Simulation summary

Within r2SCAN, a F-for-O substitution in α-quartz SiO2 (space group P3221, #154) (total magnetization (μB): 0 for q = +1, 1 for q = 0) (remark: one charge is never the lowest (negative U); such values missed their lab check) is found to have a relaxation energy in charge state +1, from the equilibrium geometry of charge state 0 of 3.12 eV.
Ag at a substitutional site in diamond cubic Si (total magnetization (μB): 2 for q = +1, 1 for q = 0) was studied in HSE06 (remark: the spin is unsure; such values missed their lab check), where its relaxation energy in charge state +1, from the equilibrium geometry of charge state 0 equals 0.08 eV, its dimensionless Huang–Rhys coupling constant S for the defect relaxing in charge state +1 from its charge 0 geometry equals 4.8, its effective phonon frequency ħΩ for charge state +1 in the +1/0 configuration coordinate diagram equals 17 meV, its relaxation energy in charge state 0, from the equilibrium geometry of charge state +1 equals 0.09 eV, its dimensionless Huang–Rhys coupling constant S for the defect relaxing in charge state 0 from its charge +1 geometry equals 5.5 and its effective phonon frequency ħΩ for charge state 0 in the +1/0 configuration coordinate diagram equals 17 meV.
An As-for-O substitution in monoclinic HfO2 (on O bonded to 3 Hf at 2.08 Å on average, magnetization 0 μB per cell at charge +5 and 1 μB per cell at charge +4, not the lowest-energy form at charge +4) was studied in r2SCAN (remark: it has rearranged away from the named sites; one charge is never the lowest (negative U); such values missed their lab check), where its relaxation energy in charge state +5, from the equilibrium geometry of charge state +4 equals 2.11 eV, its dimensionless Huang–Rhys coupling constant S for the defect relaxing in charge state +5 from its charge +4 geometry equals 51, its effective phonon frequency ħΩ for charge state +5 in the +5/+4 configuration coordinate diagram equals 38 meV, its relaxation energy in charge state +4, from the equilibrium geometry of charge state +5 equals 1.17 eV, its dimensionless Huang–Rhys coupling constant S for the defect relaxing in charge state +4 from its charge +5 geometry equals 52 and its effective phonon frequency ħΩ for charge state +4 in the +5/+4 configuration coordinate diagram equals 18 meV.
Within DD-r2SCAN, an Au-for-Si substitution in beta-Si3N4 (total magnetization (μB): 2 for q = +1, 1 for q = 0) (remark: the spin is unsure; such values missed their lab check) is found to have a relaxation energy in charge state +1, from the equilibrium geometry of charge state 0 of 0.58 eV, a dimensionless Huang–Rhys coupling constant S for the defect relaxing in charge state +1 from its charge 0 geometry of 8.0, an effective phonon frequency ħΩ for charge state +1 in the +1/0 configuration coordinate diagram of 58 meV, a relaxation energy in charge state 0, from the equilibrium geometry of charge state +1 of 0.66 eV, a dimensionless Huang–Rhys coupling constant S for the defect relaxing in charge state 0 from its charge +1 geometry of 8.5 and an effective phonon frequency ħΩ for charge state 0 in the +1/0 configuration coordinate diagram of 66 meV.
Mn on Ga's site in InGaZnO4 (space group P2/m) (with its cations ordered, net spin 3 μB at charge +1 and 4 μB at charge 0) was studied in DD-r2SCAN (remark: such values missed their lab check), where its relaxation energy in charge state +1, from the equilibrium geometry of charge state 0 equals 1.16 eV, its dimensionless Huang–Rhys coupling constant S for the defect relaxing in charge state +1 from its charge 0 geometry equals 32, its effective phonon frequency ħΩ for charge state +1 in the +1/0 configuration coordinate diagram equals 32 meV, its relaxation energy in charge state 0, from the equilibrium geometry of charge state +1 equals 1.44 eV, its dimensionless Huang–Rhys coupling constant S for the defect relaxing in charge state 0 from its charge +1 geometry equals 40 and its effective phonon frequency ħΩ for charge state 0 in the +1/0 configuration coordinate diagram equals 32 meV.
Within DD-r2SCAN, the vacancy-B pair (v_C–B_Si) in 4H-SiC (on the hexagonal site of C and the quasi-cubic site of Si, magnetic moment 0 μB at charge +1 and 1 μB at charge 0, metastable configuration at charge +1) (remark: such values missed their lab check) is found to have a relaxation energy in charge state +1, from the equilibrium geometry of charge state 0 of 0.52 eV, a dimensionless Huang–Rhys coupling constant S for the defect relaxing in charge state +1 from its charge 0 geometry of 11, an effective phonon frequency ħΩ for charge state +1 in the +1/0 configuration coordinate diagram of 40 meV, a relaxation energy in charge state 0, from the equilibrium geometry of charge state +1 of 0.47 eV, a dimensionless Huang–Rhys coupling constant S for the defect relaxing in charge state 0 from its charge +1 geometry of 10 and an effective phonon frequency ħΩ for charge state 0 in the +1/0 configuration coordinate diagram of 40 meV.
Interstitial F in wurtzite GaN (total magnetization (μB): 0 for q = +1, 1 for q = 0) was studied in r2SCAN (remark: one charge is never the lowest (negative U); from an extrapolated curve; such values missed their lab check), where its relaxation energy in charge state +1, from the equilibrium geometry of charge state 0 equals 1.17 eV and its relaxation energy in charge state 0, from the equilibrium geometry of charge state +1 equals 3.11 eV.
A missing Al atom in α-Al2O3 (space group R-3c, #167) (spin state with total moment 2 μB for defect charge +1 and 3 μB for defect charge 0, metastable form of the defect at charge 0) was studied in r2SCAN (remark: the spin is unsure; a lower electronic state was found; one charge would lose its carrier to a band; from an extrapolated curve; such values missed their lab check), where its relaxation energy in charge state +1, from the equilibrium geometry of charge state 0 equals 2.04 eV.
Within r2SCAN, Ca on Al's site in wurtzite AlN (space group P63mc) (net spin 1 μB at charge 0 and 0 μB at charge -1) (remark: such values missed their lab check) is found to have a relaxation energy in charge state 0, from the equilibrium geometry of charge state -1 of 0.40 eV, a dimensionless Huang–Rhys coupling constant S for the defect relaxing in charge state 0 from its charge -1 geometry of 6.9, an effective phonon frequency ħΩ for charge state 0 in the 0/-1 configuration coordinate diagram of 38 meV, a relaxation energy in charge state -1, from the equilibrium geometry of charge state 0 of 0.66 eV, a dimensionless Huang–Rhys coupling constant S for the defect relaxing in charge state -1 from its charge 0 geometry of 11 and an effective phonon frequency ħΩ for charge state -1 in the 0/-1 configuration coordinate diagram of 47 meV.